crystal, symmetry, system, method, remark, result
clean (111) surface of Cu, -, "reaction ZnEt* → Zn* + Et* (further dissociation; following ZnEt2 → ZnEt* + Et*; the grafted Zn is bonded to three Cu of the surface), surface supercell of 0.88 nm²", RPBE//r2SCAN+rVV10, not checked against measurements; other bonds change too, activation barrier 1.33 eV; reverse barrier 0.22 eV
cubic BAs, -, Ca_{B} center, DD-RSH-CAM, this method missed its lab check on levels, zero phonon line (electron capture at charge 0) 1.05 eV; relaxation energy (electron capture at charge 0) 0.22 eV; mean phonon energy (electron capture at charge 0) 33 meV; classical barrier to nonradiative capture (electron capture at charge 0) 0.80 eV; emission peak if radiative (electron capture at charge 0) 0.83 eV; emission width at 300 K (electron capture at charge 0) 0.27 eV
amorphous Ga-Zn-O with Ga:Zn = 1:5, -, "Ga atom (bonded to 4 O; 2.86 Å from the defect) at an O vacancy holding one H (charge -1; as H on metal; the missing O was bonded to 2 Ga and 1 Zn; nearest metals Ga at 1.6 Å, Zn at 2.0 Å, Ga at 2.9 Å, Zn at 3.0 Å and Zn at 3.3 Å)", r2SCAN meta-GGA, "such values missed their lab check; a learned potential made the glass; metals trap two of the electrons, and in HSE06 such forms are almost never as stable as charge +1; the sign means little, as η is near 1", quadrupole coupling C_Q of ⁷¹Ga -23.5 MHz; field-gradient asymmetry η 0.92
"cubic-phase TaN (100) surface, bare before adsorption, with 7.8 × 10¹⁴ O atoms/cm² adsorbed", -, "removal of one surface atom as Ta(g), cell area 0.77 nm²", RPBE//r2SCAN+rVV10, "not checked against measurements; a rebuilt layer, which a real surface needn't reach; an upper bound; r2SCAN+rVV10's magnetism here may be an artefact; the starting surface has a lower form", "removal energy (at the easiest site found, with any ligands taken from the surface) 8.52 eV"
InP, -, "O_{P}–O_{P}, charge +1, spin 1/2, about Cs symmetry, nucleus: P with 4 In at 2.55 to 2.62 Å, 2.62 Å from the atom with the most spin, mean of 2 alike", HSE06 hybrid DFT, this charge is never the stable one, net spin on the atom (in its Voronoi cell) 0.111 electrons; net s spin on the atom (in its PAW sphere) 0.009 electrons; net p spin on the atom (in its PAW sphere) 0.057 electrons
SiI2N(CH3)2* dissociation into N(CH3)2* and SiI2* on the Si/Ti-terminated Ti5Si3(0001) surface, -, -, r2SCAN+rVV10//rev-vdW-DF2, "not checked against measurements; run without spin, with rev-vdW-DF2's change with spin added; the program warned about an electronic state", reaction energy (each species adsorbed separately) -0.23 eV
amorphous In-Ga-Zn oxide (In:Ga:Zn = 3:2:1), -, "Ga atom (bonded to 5 O; 3.79 Å from the defect) at an O vacancy holding two H (charge 0; as two H on metals; the missing O was bonded to 2 In and 2 Ga; nearest metals Ga at 1.6 Å, Ga at 1.9 Å, In at 2.9 Å, In at 3.4 Å and In at 3.5 Å)", HSE06 on r2SCAN geometries, such values missed their lab check; a learned potential made the glass; includes a lasting rearrangement of the glass, quadrupole coupling C_Q of ⁷¹Ga -18.7 MHz
AlN, -, "Hf_{Al}–C_{N}, charge 0, atom: C with 3 Al at 1.92 Å and 1 Hf at 2.03 Å, part of the defect", PBEsol ΔSCF on r2SCAN geometries, such values missed their lab check, core-level C 1s binding-energy shift (relative to C on N's site at charge -1) 0.95 eV
monoclinic HfO2, P21/c, "S on O's site next to Si on Hf's site, charge 0, on the O site with 4 Hf at 2.14 to 2.25 Å, atom: Hf with 6 O at 2.02 to 2.24 Å and 1 S at 2.50 Å, 2.5 Å from the defect", PBEsol ΔSCF on r2SCAN geometries, "such values missed their lab check, which had only other elements; the frozen core may make Hf's shifts 10 to 20% too large", core-level Hf 4f binding-energy shift (relative to the perfect crystal) -0.39 eV
B1 MgO with 1 substitutional Zn on the Mg sublattice per 16-formula-unit supercell, -, "stress-free Im-3m cell, pseudocubic lattice parameters ordered a ≤ b ≤ c", PBEsol on r2SCAN+rVV10 geometries, this method missed its lab check, optical permittivity along a 3.26; optical permittivity along b 3.26; optical permittivity along c 3.26
GaN, -, "Si_{Ga}–Cd_{Ga}, charge 0, C1 symmetry, local vibrational mode: the 8th highest of 10 found about its light atoms, in a phonon gap", r2SCAN meta-GGA, "its lab check passed, but had no case like this; the defect has a further local mode, which wasn't calculated", isotope shift of the harmonic wavenumber (³⁰Si in place of ²⁸Si at the defect's Si) -5.9 cm-1
α-cristobalite SiO2(101) with 4.9 single silanols per nm², -, "reaction O-GaEt2* + O3 → O-GaEt(OOOEt)* (oxidant's insertion; following O-H* + GaEt3 → O-GaEt2* + C2H6; the grafted Ga is bonded to one O and one OH of the surface), 1.63 nm² cell", RPBE//r2SCAN+rVV10, not checked against measurements; a barrierless path may exist; a higher saddle may lie on the way; one determinant describes ozone poorly; the saddle covers only a later part of the step, activation barrier (from the start of the path) 0.05 eV; transition-state energy (relative to the separated reactants) -0.32 eV
charge-compensated Tb-doped tetragonal ZrO2 (P42/nmc) with Tb on 18.8% of cation sites and vacancies on 4.69% of O sites, -, "unstressed, disorder represented by a single Zr26Tb6O61 quasirandom cell", r2SCAN meta-GGA, the same calculation in r2SCAN+rVV10 missed its lab check; the polar phase is strongly distorted; a more distorted form of the stress-free polar phase is lower; the tetragonal cell has distorted in this method; nearer to cubic than to tetragonal, energy relative to the polar Pca21 phase -66.8 meV per formula unit
amorphous Hf2Si2O5N2, -, "reaction Hf-O + HCl → Hf-Cl + H-O of one molecule with one Hf-O bond, lowest found in a search over such bonds", r2SCAN on r2SCAN+rVV10 geometries, "barely checked against measurements; a learned potential made the glass; probably about 0.2 eV too low, to judge by coupled cluster on molecules; the search is unsure in glasses with a metal; the molecule may have easier ways to react; the attacked bond doesn't fully break", transition-state energy (relative to the free gas and the empty glass) 0.58 eV
"SiH3CH3* dissociation to SiH2CH3* + H* over Si-precovered, Si-terminated TaSi2(10-12) (11.8 adatoms/nm²)", -, A = 1.53 nm², harmonic transition-state theory on optB88-vdW//rev-vdW-DF2, the same calculation in rev-vdW-DF2 missed its lab check on clean surfaces' barriers, "log10 of the forward rate constant in s⁻¹ (200 °C) 5.6; log10 of the forward rate constant in s⁻¹ (300 °C) 6.7; log10 of the forward rate constant in s⁻¹ (400 °C) 7.4; log10 of the backward rate constant in s⁻¹ (300 °C, per site at unit coverages) -2.2; log10 of the reaction probability per collision from the gas (300 °C) -4.4"
"α-Al2O3(0001) originally bare, then O → 2 Cl substitution at 5.1 per nm²", -, "recoil ejection of AlCl from the surface, kick along the outward normal to the group fragment of 1 Al and 1 Cl as a whole with ligands that it shared with its neighbours, which has 2 Al-O, 2 Al-Cl and 1 Cl-Al bonds to the surface and whose Al lies 4.32 Å below the highest atom, 1.37 nm² cell at 0 K, one trajectory after a recoil of 9.972 eV, the departing fragment being the kicked atoms with any ligands that hung on them, less any that have broken away", r2SCAN molecular dynamics, "may be off, as the trajectory didn't conserve energy well", rise of the departing fragment (at 172.34 fs) 3.52 Å; rise of the departing fragment (at 583.57 fs) 4.00 Å; rise of the departing fragment (at 643.56 fs) 4.51 Å; rise of the departing fragment (at 709.56 fs) 5.01 Å